First-principles data

According to DFT (r2SCAN), a neutral Va_B center (site 2 of 3) in Ta2NbMoB4 in Amm2 (cell size N_atoms = 24) has a density of states within about 0.4 eV of the Fermi level of 0.229 states/eV per atom. According to DFT (r2SCAN), Ba4CuAu2Zn in Cm has a volume of 34 Å³ per atom. According to DFT (r2SCAN), a neutral Va_Rh center in Rh3Pt in P63/mmc (cell size N_atoms = 24) has a mean outward shift of the defect site's first shell of neighbours of -0.044 Å and a largest shift of a host atom of 0.054 Å. According to DFT (r2SCAN), the (11-20) facet of potassium hexafluoroplatinate(V) in R-3m (thickness t = 7.6 Å) has a mean distance to the nearest neighbour of 2.004 Å, a distance between the film's outermost nuclei of 6.493 Å and a shortest distance between two atoms of 1.886 Å. According to DFT (LDA), an YNbAsO(100) slab in P4/nmm (thickness t = 9.8 Å) (remark: doubtful: it includes the strain energy of another functional's geometry) has a surface energy of 1.8 J/m². According to PET-OMat-S (machine-learned potential), a P_Ge center (site 7 of 9) in Sn4Ge9Si3 in P1 (1 in every 18 substituted) has a substitution energy of 0.1 eV. According to PET-MAD-S 1.6 (machine-learned potential), ScPtGa in Pnma has a formation energy of -1.2 eV per atom. According to DFT (r2SCAN), a Sn_As center in CuGeAsTe in R3m (1 in every 7 substituted) has a lattice constant a of 4.118 Å, a lattice constant c of 20.27 Å, a mean distance from the doped site to its 4 nearest neighbours of 2.658 Å and a change in volume per atom of 1.011 %. According to HSEsol+SOC, a CsRbBr2F2(100) slab in I4mm (thickness t = 4.2 Å) has a calculated smallest direct gap of 3.749 eV. At the PET-OMat-S (machine-learned potential) level, As substituting for Sc in Sc4C3 in I-43d (1 in 16) shows a substitution energy of 2.3 eV. According to DFT (r2SCAN), VCo8 in I4/mmm (remark: doubtful) has a formation energy of 0.0 eV per atom. At the DFT (LDA) level, NiPdPt6Ge4 in Pm (remark: doubtful: it includes the strain energy of another functional's geometry) shows a formation energy of -0.4 eV per atom. At the DFT (r2SCAN) level, Mg3HgZn2Te6 in P3m1 shows a lattice constant a of 4.487 Å and a lattice constant c of 22.24 Å. According to DFT-PBEsol, Zn substituting for Mg (site 1 of 2) in Mg3Pt12Ag in P4/mmm (1 in 6) has a density of states within about 0.4 eV of the Fermi level of 0.765 states/eV per atom. According to PBEsol+U+SOC, Ti substituting for Ga in chalcopyrite CuGaS2 in I-42d (25% Ti) has a calculated gap between filled and empty levels of 0.000 eV. According to DFT-PBEsol, a Co_Cu center (next to 2 Cu, 6 Ni and 4 Sn) in Ni3Cu3Sn2 in Pmmm (1 in every 12 substituted) has a density of states within about 0.4 eV of the Fermi level of 0.577 states/eV per atom and a spin polarisation near the Fermi level of -2.81 %.